DFT results

## second transition state in the aqueous cleavage of the Ge-O bond of Ge(OH)3-OSiH3 (a cluster model of SiGe's oxide) by HF, 1 further explicit water, etchant at 1 mol/L, associative path; at this point: 2 H transfers
ωB97M-V/SMD//B3LYP-D4 results
WBI of the Ge–O bond to the leaving group: 0.56
IAO charge on the central Ge atom: 1.77 e
IAO charge on the leaving O: -0.99 e